Task: estimate the PET-OMat-S+D3(BJ) (machine-learned potential) result for ordered AlSe<sub>0.5</sub>S<sub>0.5</sub> (P-6m2, no. 187).
Answer: formation energy -0.77 eV per atom

Q: What does LAK give for ordered Ga<sub>0.5</sub>Al<sub>0.5</sub>P (Cm, no. 8) (Cm order with 56% unlike pairs) (remark: doubtful: it includes the strain energy of another functional's geometry)?
A: The formation energy is -0.66 eV per atom.

Q: What does SevenNet-l3i5 (machine-learned potential) give for VZrN<sub>2</sub> (P-3m1, no. 164)?
A: The formation energy is -1.11 eV per atom.

Q: What does r2SCAN meta-GGA give for InBN<sub>2</sub> (P3m1, no. 156) (remark: doubtful: it includes the strain energy of another functional's geometry)?
A: The formation energy is 0.07 eV per atom.